First-principles data

[r2SCAN+rVV10] Ba2CaAl2P4 (C2/m, No. 12), absolute temperature 300 K: phonon frequency at which cumulative κ_lat reaches 50% of the total = 53 cm^-1, phonon frequency at which cumulative κ_lat reaches 90% of the total = 197 cm^-1